First-principles data

ωB97M-V//r2SCAN+rVV10 run on amorphous HfO2 surface with an OH density of 6.7 nm⁻², reaction O-[C3H9Si]* + Hf(NMe2)4 → O-Hf(NMe2)3* + [C3H9Si]NMe2 (Hf(NMe2)4 = tetrakis(dimethylamido)hafnium) at a full inhibitor layer of methoxytrimethylsilane (bound by SiMe3(OMe) + H* → SiC3H9* + CH4O; 2.5 per nm²), 1.19 nm² supercell (remark: not checked against measurements; an unconfirmed saddle; one patch of a glass that a learned potential made; other bonds change too) finished: TS energy relative to separated reactants = 0.62 eV, ΔE‡ (from the adsorbed state) = 1.67 eV
ωB97M-V/C-PCM//B3LYP-D4 run on the aqueous cleavage of the Si-N bond of SiF3-N(SiH3)2 (a cluster model of silicon nitride) by HCl, 3 further explicit waters, etchant at 1 mol/L, its parts already together, associative path (remark: this method missed its lab check) finished: Gibbs energy ΔG at 25 °C of the third intermediate (an adduct) referenced to infinitely separated reactants = 20.9 kJ/mol, Gibbs energy of the fourth transition state relative to the separated reactants (Si-Cl forms and H transfer, 25 °C) = 58.7 kJ/mol, relative Gibbs energy of intermediate 4 (adduct, 25 °C, separated reactants taken as zero) = 42.2 kJ/mol, free energy of TS5 (Si-N bond breaking) at 25 °C with respect to the separated reactants = 56.1 kJ/mol, Gibbs energy ΔG of the post-reactive complex relative to the reactants at infinite separation (25 °C) = 2.5 kJ/mol
ωB97M-V/C-PCM//B3LYP-D4 run on the aqueous cleavage of the Ge-O bond of Ge(OH)3-OSiH3 (a cluster model of SiGe's oxide) by water (helped by NH3), 3 further explicit waters, etchant at 1 mol/L, associative path (remark: this method missed its lab check; the change with temperature is unreliable) finished: log10 of the reaction rate per bond in 1/s from the Eyring equation at 80 °C with 1 M etchant = 4.7
LDA run on Hf0.5Zr0.5O2 with the monoclinic P21/c structure, Sc acceptors on 12.5% of the cation sublattice, O-site vacancies (3.12%) providing charge compensation, epitaxially strained to the (001) plane of the polar phase at -2% biaxial strain, in its own lowest-energy orientation, single Hf14Zr14Sc4O62 SQS (remark: not checked against measurements) finished: pseudocubic lattice parameter, shortest axis = 4.906 Å, bpc (apc ≤ bpc ≤ cpc) = 5.039 Å, longest pseudocubic lattice parameter = 5.328 Å
PBE0-D3(BJ)//ωB97X-D3(BJ) run on electron-induced cleavage of a free FeBr(CO)3 molecule into neutral FeBr(CO)2, the CO⁺ fragment ion and 2 outgoing electrons (remark: not checked against measurements; a ground state's spin is unsure) finished: thermodynamic energy threshold E_thr at 0 K = 14.78 eV
LAK on r2SCAN geometries run on amorphous InGaZnO4 of low density (5.53 g/cm³), O atom (bonded to 2 In, 1 Ga and 1 Zn at 1.86 to 2.32 Å), defect-free, quenched sample 7 (remark: such values missed their lab check; a learned potential made the glass) finished: electric quadrupole coupling constant C_Q of the O-17 nucleus = 4.20 MHz
r²SCAN run on Ir (space group Fm-3m, No. 225), under equibiaxial tensile strain in the (110) plane, relaxed along the normal finished: ε⊥ at biaxial strain ε∥ = 0.8% = -0.4 %, ε⊥ at biaxial strain ε∥ = 2% = -1.0 %, ε⊥ at biaxial strain ε∥ = 4% = -1.9 %, ε⊥ at biaxial strain ε∥ = 6% = -2.7 %
HSE06 on r2SCAN geometries run on Ge (space group Fd-3m), ordered alloy with Si on 1 of 8 Ge sites, neutral Ge7Si cell of symmetry P-43m, in tension along [111], other stresses relaxed (remark: on a coarse k-mesh that may miss the band edges) finished: band gap at the r2SCAN peak stress (highest occupied to lowest unoccupied level, zero if the solute adds carriers) = 0.00 eV
r2SCAN+rVV10 run on pristine Mo(110), Mo(C6H6)2 adsorbed on a full inhibitor layer of bis(dimethylamino)dimethylsilane (bound by SiMe2(NMe2)2 → SiC6H17N2* + ½ H2; 2.0 per nm²), 1.54 nm² supercell (remark: not checked against measurements; a structure isn't fully relaxed) finished: energy change on adsorption of the intact molecule (negative if bound) = -0.69 eV
harmonic transition-state theory on RPBE//rev-vdW-DF2 run on the reaction Ru(tmm)* → Ru(CH2C(CH)CH2)* + H* on Ru(10-11), tmm: trimethylenemethane finished: log10 of the forward rate constant in s⁻¹ at 200 °C = 8.7, log10 of the forward rate constant in s⁻¹ at 300 °C = 9.5, log10 of the forward rate constant in s⁻¹ at 400 °C = 10.0, log10 of the reverse rate constant in s⁻¹ at 300 °C, per site at unit coverages = 7.3
PBE0-D3(BJ)/SMD//B3LYP-D4 run on Ge–N bond cleavage in Ge(OH)3-NHGe(OH)3 (a cluster model of an oxidized germanium nitride surface) by OH⁻ in aqueous solution, 3 additional explicit water molecules, 1 M etchant, associative mechanism (remark: this method missed its lab check) finished: effective activation Gibbs energy at 25 °C (maximum rise above the lowest preceding minimum, reactants included) = 24.3 kJ/mol, log10 of the reaction rate per bond in 1/s from the Eyring equation at 25 °C with 1 M etchant = 8.5
LAK on r2SCAN geometries run on amorphous form of In2O3, O atom (neighbours In at 2.13 Å (which has 6 O), In at 2.15 Å (5 O), In at 2.18 Å (6 O), In at 2.43 Å (5 O); 3.04 Å from the defect) at an O vacancy (charge +2; the missing O was bonded to 3 In; nearest metals In at 2.1 Å, In at 2.5 Å, In at 3.3 Å, In at 3.4 Å and In at 3.5 Å) (remark: such values missed their lab check; a learned potential made the glass; includes a lasting rearrangement of the glass; the sign means little, as η is near 1) finished: electric quadrupole coupling constant C_Q of the O-17 nucleus = 1.71 MHz, quadrupolar asymmetry parameter ηQ = 0.90
HSE06 (relaxed in HSE06) run on an O vacancy in amorphous In-Ga oxide (In:Ga = 1:1), 180-atom sample no. 1, Fermi level at the conduction band minimum, against ½O2 (remark: a learned potential made the glass; not checked against measurements) finished: minimum formation energy among the sites for charge 0 = 2.23 eV
rev-vdW-DF2 run on dissociation of adsorbed CH3NH into adsorbed CH2NH and H on the Al/Sc-terminated Al3Sc(111) surface (remark: not checked against measurements) finished: ΔrE for separately adsorbed species = -0.13 eV
DD-RSH-CAM run on rutile TiO2 (space group P42/mnm), N on O's site (remark: an unsure finite-size correction; this method missed its lab check) finished: (5+/4+) CTL above the VBM = 1.67 eV, (5+/4+) CTL below the CBM = 2.41 eV
LAK with a full core hole on r2SCAN geometries run on amorphous phase of In-Ga-Zn-O with 2:1:2 cation stoichiometry, O atom (neighbours Ga at 1.79 Å (which has 4 O), Ga at 1.88 Å (3 O), Zn at 2.03 Å (6 O); 2.68 Å from the defect) at an O vacancy (charge 0; the missing O was bonded to 1 In and 2 Ga; nearest metals Ga at 1.2 Å, In at 1.9 Å, Ga at 2.1 Å, Ga at 3.3 Å and Zn at 3.4 Å) (remark: such values missed their lab check; a learned potential made the glass; it may ionize in a larger cell) finished: O K-edge NEXAFS onset shift referenced to the same atom without the defect = -0.55 eV, O K-edge absorption centroid shift relative to the same atom without the defect = 0.08 eV
r2SCAN+rVV10 run on single Ir adatom on a free-standing pristine GaS monolayer (remark: this method missed its lab check) finished: E_ads at the most favorable site, referenced to the isolated atom, positive for binding = 5.62 eV, saddle-point energy for passing through, measured from the free-atom limit = -2.89 eV, energy change on moving one Ir atom from the bulk to its most stable site = 1.96 eV, saddle-point energy for Ir permeation through the sheet, relative to bulk Ir = 4.69 eV
r²SCAN run on CoSi2 (space group Fm-3m, No. 225), Pd incorporated on the Si sublattice (Pd(Si)) finished: ΔV_rel, 192-site supercell = 5.3 Å^3, shortest defect–Co distance = 2.37 Å, Bader net charge of the palladium atom forming the defect = -0.34 e
PBEsol (partly with r2SCAN force constants) + T-matrix and Boltzmann transport run on zinc-blende AlAs (space group F-43m, No. 216), Li incorporated on the Al sublattice (Li(Al)), -2 charge state, 1 × 10²⁰ defects per cm³, excluding phonon scattering by free carriers (remark: the same calculation in r2SCAN missed its lab check on dopants that give free carriers; the change in the bonds probably reaches beyond the atoms calculated) finished: lattice thermal conductivity κL at room temperature in the mass-only approximation for defect scattering = 64.3 W/(m·K)
r2SCAN molecular dynamics run on rearranged form of amorphous SiO2 with OH, recoil ejection of OH from the surface, kick along the outward normal to the group OH as a whole, which has 1 O-Si bond to the surface and whose O lies 0.31 Å below the highest atom, 1.45 nm² cell at 0 K, one trajectory after a recoil of 7.304 eV (remark: a learned potential made the glass) finished: height gain of the OH after 6.19 fs = 0.53 Å, height gain of the OH after 13.68 fs = 1.05 Å, height gain of the OH after 22.63 fs = 1.51 Å, height gain of the OH after 36.13 fs = 2.01 Å, height gain of the OH after 54.13 fs = 2.52 Å
r²SCAN run on a-GaZnO (Ga:Zn = 5:1), O atom (neighbours Ga at 1.87 Å (which has 3 O), Ga at 1.88 Å (5 O), Ga at 1.95 Å (5 O); 2.82 Å from the defect) at an O vacancy holding one H (charge 0; as H on metal; the missing O was bonded to 3 Ga; nearest metals Ga at 1.7 Å, Ga at 1.8 Å, Ga at 2.0 Å, Ga at 3.2 Å and Ga at 3.5 Å) (remark: not checked against measurements; a learned potential made the glass; this form is never the stable one in HSE06) finished: isotropic hyperfine interaction constant of the ¹⁷O nucleus = -80.1 MHz, ¹⁷O hyperfine principal value (smallest in magnitude) = -72.4 MHz, principal ¹⁷O HFCC (middle in magnitude) = -72.7 MHz, principal value of A(¹⁷O) with the largest magnitude = -95.3 MHz
r2SCAN with semicore states run on amorphous In-Zn oxide (In:Zn = 1:1), O atom (bonded to 3 In and 1 Zn at 2.04 to 2.22 Å), defect-free, quenched sample 3 (remark: such values missed their lab check; a learned potential made the glass) finished: electric quadrupole coupling constant C_Q of the O-17 nucleus = -2.03 MHz
GGA-PBEsol run on tetragonal (P42/nmc) phase of HfO2 doped with Be on 6.25% of cation sites, with 3.12% of the O sites vacant for charge compensation, fully relaxed Hf30Be2O62 supercell, one special quasi-random structure (remark: not checked against measurements; the tetragonal cell is distorted, and is tetragonal only on average) finished: pseudocubic lattice parameter, shortest axis = 5.053 Å, bpc (apc ≤ bpc ≤ cpc) = 5.056 Å, longest pseudocubic lattice parameter = 5.135 Å
rev-vdW-DF2 run on solid Al2(C5H10N)2H4 (C5H10N has SMILES C1CC[N-]CC1), molecular solid, P21/c, 2 f.u. per primitive cell finished: average length of the Al–N bonds = 1.966 Å, shortest intermolecular H···H distance = 2.30 Å, closest approach of carbon and hydrogen atoms in different molecules = 3.00 Å, shortest intermolecular C···C distance = 3.62 Å, closest approach of aluminum and carbon atoms in different molecules = 3.87 Å
HSE06 on r2SCAN geometries run on amorphous In-Ga-Zn oxide (In:Ga:Zn = 5:1:3), Zn atom (bonded to 5 O; 3.33 Å from the defect) at interstitial H (charge -1; as H on metal; nearest metals In at 1.9 Å, In at 1.9 Å, In at 2.5 Å, In at 2.8 Å and Zn at 3.3 Å) (remark: such values missed their lab check; a learned potential made the glass; usually not the lowest form at this charge) finished: ⁶⁷Zn NQCC (C_Q) = -23.8 MHz
TASK run on near-interfacial interstitial H in a stack of nitrided SiO2 on the polar faces of 4H-SiC, in amorphous SiO2, 1.1 Å from interface 1 (nitrided SiO2 on Si-face 4H-SiC(0001)), bonded to 1 C for q = +2 and 1 Si for q = -1 (remark: one site in one model; the same calculation in HSE06 missed its lab check) finished: position of the +1/0 charge transition level relative to the valence-band maximum of 4H-SiC = 1.57 eV, position of the 0/-1 charge transition level relative to the valence-band maximum of 4H-SiC = 1.55 eV
harmonic transition-state theory on optB88-vdW//rev-vdW-DF2 run on cyclo[CH(SiH)CHCHCHCH](a) → Cp(a) + SiH(a) step on a NiSi(111) slab with mixed Ni–Si termination (remark: the same calculation in rev-vdW-DF2 missed its lab check on barriers) finished: log10 of the forward rate constant in s⁻¹ at 200 °C = 9.5, log10 of the forward rate constant in s⁻¹ at 300 °C = 10.3, log10 of the forward rate constant in s⁻¹ at 400 °C = 10.9, log10 of the reverse rate constant in s⁻¹ at 300 °C, per site at unit coverages = 1.8
ωB97M-V//ωB97X-D3(BJ) run on the gas-phase dissociation CF3CF=CH2⁻ → CF3 + CH2=CF⁻, parent molecule: 2,3,3,3-tetrafluoropropene (remark: not checked against measurements; the ion is at best metastable) finished: dissociation energy D_0 = 2.68 eV
r2SCAN+rVV10 run on XeF2 adsorbed on a β-Si3N4(0001) surface terminated with 6.0 NH2 nm⁻² and 6.0 NH nm⁻², coverage 0.67 per nm², reacted: split into Xe (unbound), F (unbound) and F (on Si), 2 Xe-F bonds opened finished: summed Bader charge over the original adsorbate atoms = -1.72 e, vacuum level shift ΔE_vac due to adsorption = 1.01 eV
HSE06 on r2SCAN geometries run on amorphous phase of In-Ga-Zn-O with 3:1:2 cation stoichiometry, In atom (bonded to 7 O at 2.10 to 2.64 Å), quenched, defect-free, sample ID 7 (remark: such values missed their lab check, which had only other elements; a learned potential made the glass) finished: C_Q (e²qQ/h) of ¹¹⁵In = 281 MHz
PBEsol at r2SCAN's lattice run on hafnon (HfSiO4), P-vacancy pair (P(Si)–v(Hf)), charge -1, C1 symmetry, local vibrational mode: the highest of 2 found about its light atoms, mainly a stretch of O-P (remark: its lab check passed, but had no case like this; further local modes may be missing; may lie within the host's longitudinal optical band) finished: harmonic frequency ω = 1155 cm⁻¹
r2SCAN-D4//PBE0-D3(BJ) run on gas-phase reaction Pt(nacnac)2 → Pt(nacnac) + nacnac, nacnac: N,N'-dimethyl-2,4-pentanediiminato (remark: not checked against measurements) finished: bond dissociation energy at 298 K (as an enthalpy) = 401.2 kJ/mol